Simulation summary

Calculations on electrons as charge carriers in orthorhombic Ba(NH3)(BH4)2 (space group Pnma, No. 62) with HSE06 + SOC yield a Seebeck coefficient at 900 K (doping 1e+18 per cm³) of -760 μV/K, a Seebeck coefficient at 900 K (doping 1e+19 per cm³) of -562 μV/K, a Seebeck coefficient at 900 K (doping 1e+20 per cm³) of -363 μV/K and a Seebeck coefficient at 900 K (doping 1e+21 per cm³) of -164 μV/K. With HSE06 + SOC, we obtain for holes in orthorhombic LaTa3O9 (space group Pnma, No. 62) a Seebeck coefficient at 900 K (doping 1e+18 per cm³) of 763 μV/K, a Seebeck coefficient at 900 K (doping 1e+19 per cm³) of 565 μV/K, a Seebeck coefficient at 900 K (doping 1e+20 per cm³) of 368 μV/K and a Seebeck coefficient at 900 K (doping 1e+21 per cm³) of 179 μV/K. With r²SCAN + SOC, we obtain for electrons as charge carriers in orthorhombic CsVO3 (space group Pbcm, No. 57) (remark: The electrons are so heavy that they may hop rather than move in bands, which the calculation assumes) a Seebeck coefficient at 900 K (doping 1e+18 per cm³) of -834 μV/K, a Seebeck coefficient at 900 K (doping 1e+19 per cm³) of -636 μV/K, a Seebeck coefficient at 900 K (doping 1e+20 per cm³) of -437 μV/K and a Seebeck coefficient at 900 K (doping 1e+21 per cm³) of -236 μV/K. With r²SCAN + SOC, we obtain for holes in orthorhombic Cs2AgNbS4 (space group Fddd, No. 70) a Seebeck coefficient at 900 K (doping 1e+18 per cm³) of 790 μV/K, a Seebeck coefficient at 900 K (doping 1e+19 per cm³) of 591 μV/K, a Seebeck coefficient at 900 K (doping 1e+20 per cm³) of 393 μV/K and a Seebeck coefficient at 900 K (doping 1e+21 per cm³) of 196 μV/K. Calculations on electrons in CrB-type SrSi (space group Cmcm) with r²SCAN + SOC (remark: The undoped crystal's own electrons and holes change the coefficient by 10 μV/K or more up to 10²¹ per cm³ at 300 K, up to 10²¹ at 600 K and up to 10²¹ at 900 K, and the second set's often at heavier doping and lower temperature too. Those values, of which some even have their sign reversed, hang on the overlap, and on giving electrons and holes the same relaxation time. r2SCAN can close a real gap) yield a Seebeck coefficient at 900 K (doping 1e+18 per cm³) of -9 μV/K, a Seebeck coefficient at 900 K (doping 1e+19 per cm³) of -9 μV/K, a Seebeck coefficient at 900 K (doping 1e+20 per cm³) of -10 μV/K and a Seebeck coefficient at 900 K (doping 1e+21 per cm³) of -21 μV/K. Calculations on holes in tetragonal SrGaAlTe4 (space group P4/nbm, No. 125) with HSE06 + SOC yield a Seebeck coefficient at 900 K (doping 1e+18 per cm³) of 652 μV/K, a Seebeck coefficient at 900 K (doping 1e+19 per cm³) of 455 μV/K, a Seebeck coefficient at 900 K (doping 1e+20 per cm³) of 264 μV/K and a Seebeck coefficient at 900 K (doping 1e+21 per cm³) of 102 μV/K. Calculations on holes in Ag4TiSe4 (space group I-42m) with r²SCAN + SOC (remark: The undoped crystal's own electrons and holes change the coefficient by 10 μV/K or more up to 10¹⁸ per cm³ at 900 K, and the second set's often at heavier doping and lower temperature too. Those values hang on the gap, and on giving electrons and holes the same relaxation time. r2SCAN usually makes a gap too narrow. HSE06 gives these bands a gap of 1.92 eV) yield a Seebeck coefficient at 900 K (doping 1e+18 per cm³) of 722 μV/K, a Seebeck coefficient at 900 K (doping 1e+19 per cm³) of 544 μV/K, a Seebeck coefficient at 900 K (doping 1e+20 per cm³) of 347 μV/K and a Seebeck coefficient at 900 K (doping 1e+21 per cm³) of 165 μV/K. Calculations on electrons as charge carriers in monoclinic CaTe2F10 (space group C2/c, No. 15) with r²SCAN + SOC yield a Seebeck coefficient at 900 K (doping 1e+18 per cm³) of -762 μV/K, a Seebeck coefficient at 900 K (doping 1e+19 per cm³) of -564 μV/K, a Seebeck coefficient at 900 K (doping 1e+20 per cm³) of -366 μV/K and a Seebeck coefficient at 900 K (doping 1e+21 per cm³) of -170 μV/K.